Calculated properties

[RPBE] interfacial Sn in the Ir(111)/Ti-TiN(111) coincidence interface (Ti-terminated TiN), Γ = 1/1.02 atoms/nm², 16:13 interface supercell, twisted by 13.9°, TiN lattice strained 0.8% and 0.8% (remark: the same calculation in r2SCAN missed its lab check; an idealized interface, with no sites tried inside the TiN; the conductor would break within itself first): free-surface minus interface segregation energy per solute atom (Rice-Wang, negative = embrittling), with the solute on the TiN fracture surface = -1.30 eV
[DFT (r2SCAN)] Ga at the coincidence interface of Mo(110) with Ti-terminated TiN(111), one solute atom per 0.98 nm², matched at 14:13 surface cells, rotated by 0.8°, TiN strained by 0.2% and -2.7% (remark: this method missed its lab check; an idealized interface, with no sites tried inside the TiN): free-surface minus interface segregation energy per solute atom (Rice-Wang, negative = embrittling), with the solute on the TiN fracture surface = 0.10 eV, areal change in work of separation caused by the solute (negative if embrittling), solute on the TiN fracture surface = 0.02 J m⁻²
[DFT-PBEsol] In segregant at the Ti-terminated Ru(0001)/TiN(111) coincidence interface, Γ = 1/1.01 atoms/nm², 16:13 interface supercell, twisted by 13.9°, TiN lattice strained 0.3% and 0.3% (remark: the same calculation in r2SCAN missed its lab check; an idealized interface, with no sites tried inside the TiN; the conductor would break within itself first): free-surface minus interface segregation energy per solute atom (Rice-Wang, negative = embrittling), with the solute on the TiN fracture surface = -0.85 eV
[DFT (r2SCAN)] As at the Σ7 (21-30)[0001] symmetric tilt grain boundary in hcp Ru, one solute atom per 0.61 nm² (remark: only its sign was checked against measurements; the host has moments that may be an artifact): Rice-Wang change in work of separation per solute atom, solute at its most stable site on either fracture surface (negative if embrittling) = -1.77 eV, change in work of separation per area, solute in the most favourable surface site on either side of the fracture = -0.46 J m⁻²
[RPBE] Nb in the symmetric tilt Σ3(111)/[1-10] GB of fcc Cu, 0.66 nm² per solute atom (remark: only its sign in r2SCAN was checked against measurements): Rice-Wang change in work of separation per solute atom, solute at its most stable site on either fracture surface (negative if embrittling) = -0.02 eV
[RPBE] carbon substituted on a Si site at the CSL interface between C54-type TiSi2(001) and Ta-terminated WC-type TaN(0001), area per solute 1.38 nm², commensurate at 7:19 surface cells, twist angle of 4.2°, in-plane strains of -1.2% and -1.8% in TaN, lattice axes labelled a < b < c (remark: the same calculation in r2SCAN missed its lab check; an idealized interface, with no sites tried inside the TaN; a lower, rearranged form on a fracture surface isn't counted; may depend strongly on the coverage; the conductor would break within itself first): free-surface minus interface segregation energy per solute atom (Rice-Wang, negative = embrittling), with the solute on the TiSi2 fracture surface = -0.35 eV
[RPBE] Pd at the Σ11 (332)[1-10] symmetric tilt grain boundary in bcc Mo, one solute atom per 0.93 nm² (remark: only its sign in r2SCAN was checked against measurements): Rice-Wang change in work of separation per solute atom, solute at its most stable site on either fracture surface (negative if embrittling) = -0.48 eV
[DFT (r2SCAN)] Mg at the Σ3 (112)[1-10] symmetric tilt grain boundary in bcc W, one solute atom per 0.74 nm² (remark: only its sign was checked against measurements): Rice-Wang change in work of separation per solute atom, solute at its most stable site on either fracture surface (negative if embrittling) = -2.06 eV, change in work of separation per area, solute in the most favourable surface site on either side of the fracture = -0.45 J m⁻²
[DFT-PBEsol] interfacial Na in the Cu(111)/N-TiN(111) coincidence interface (N-terminated TiN), Γ = 1/0.66 atoms/nm², 4:3 interface supercell, twisted by 30°, TiN lattice strained -2.4% and -2.4% (remark: the same calculation in r2SCAN missed its lab check; an idealized interface, with no sites tried inside the TiN; the two sides sheared, so it depends on the coverage): free-surface minus interface segregation energy per solute atom (Rice-Wang, negative = embrittling), with the solute on the TiN fracture surface = -3.49 eV
[RPBE] Mn substituting for Mo at the coincidence interface of tetragonal MoSi2(110) with Ti(0001), 0.71 nm² of interface per solute atom, supercell with 4:9 surface cells, rotation angle 0.1°, in-plane strains in Ti of 2.8% and 2.5% (remark: the same calculation in r2SCAN missed its lab check; an idealized interface, with no sites tried inside the Ti; the conductor would break within itself first): Rice-Wang embrittlement energy per solute atom, signed negative for embrittlers and positive for cohesion enhancers, solute ending up on the Ti fracture surface = 2.21 eV
[DFT (r2SCAN)] Pd at the Cu(111)/N-terminated wurtzite AlN(000-1) coincidence interface, Γ = 1/0.72 atoms/nm², 13:9 interface supercell, twisted by 13.9°, AlN lattice strained -2.2% and -2.2% (remark: this method missed its lab check; an idealized interface, with no sites tried inside the AlN; the cell's two interfaces act on each other across the thin layer; the fracture surfaces are metastable; the conductor would break within itself first; includes a transfer of charge that parted faces wouldn't have): free-surface minus interface segregation energy per solute atom (Rice-Wang, negative = embrittling), with the solute on the AlN fracture surface = 0.44 eV, areal change in work of separation caused by the solute (negative if embrittling), solute on the AlN fracture surface = 0.10 J m⁻²
[RPBE+D4] Cu at the coincidence interface of Rh(111) with two sheets of graphene, one solute atom per 0.81 nm², matched at 13:16 surface cells, rotated by 13.9°, graphene strained by -1.6% and -1.6% (remark: the same calculation in r2SCAN missed its lab check; an idealized interface, with no sites tried inside the graphene; its dispersion energy is unsure; its electronic state is unsure): Rice-Wang embrittlement energy per solute atom, signed negative for embrittlers and positive for cohesion enhancers, solute ending up on the Rh fracture surface = -0.03 eV
[DFT (r2SCAN)] Ti substituting for Rh at the Σ3 (111)[1-10] symmetric tilt grain boundary in CsCl-type RhAl, one solute atom per 0.61 nm² (remark: not checked against measurements; the fracture surfaces are metastable): ΔW_sep per solute atom (Rice-Wang), as-cleaved solute site, negative for embrittlement = -0.51 eV, W_sep(segregated) − W_sep(clean), as-cleaved solute position = -0.13 J m⁻², energy to transfer the solute from a substitutional site in bulk RhAl to the free-surface site where cleavage leaves it = -1.70 eV
[RPBE] N at the Cu(111)/B1-TaN(111) CSL interface (Ta termination), Γ = 1/0.72 atoms/nm², 13:9 interface supercell, twisted by 13.9°, TaN lattice strained -2.3% and -2.3% (remark: the same calculation in r2SCAN missed its lab check; an idealized interface, with no sites tried inside the TaN; the partner has distorted; the conductor would break within itself first): Rice-Wang embrittlement energy per solute atom, signed negative for embrittlers and positive for cohesion enhancers, solute ending up on the Cu fracture surface = 1.99 eV
[RPBE] Ni substituting for Si at the (114)[1-10] symmetric tilt grain boundary in C11b WSi2, one solute atom per 0.82 nm² (remark: not checked against measurements; the fracture surfaces are metastable): Rice-Wang change in work of separation per solute atom, solute at its most stable site on either fracture surface (negative if embrittling) = 1.27 eV
[DFT (r2SCAN)] molybdenum at the Σ5 (001) twist grain boundary in face-centered cubic iridium, 0.74 nm² per solute atom (remark: only its sign was checked against measurements): Rice-Wang change in work of separation per solute atom, solute at its most stable site on either fracture surface (negative if embrittling) = -0.13 eV, change in work of separation per area, solute in the most favourable surface site on either side of the fracture = -0.03 J m⁻²
[DFT (r2SCAN)] Mo at the coincidence heterointerface of Cu(111) on Si-terminated 3C-SiC(111), Γ = 1/0.72 atoms/nm², 13:9 interface supercell, twisted by 13.9°, SiC lattice strained -1.4% and -1.4% (remark: this method missed its lab check; an idealized interface, with no sites tried inside the SiC; the conductor would break within itself first; includes a transfer of charge that parted faces wouldn't have): free-surface minus interface segregation energy per solute atom (Rice-Wang, negative = embrittling), with the solute on the SiC fracture surface = 0.69 eV, areal change in work of separation caused by the solute (negative if embrittling), solute on the SiC fracture surface = 0.15 J m⁻²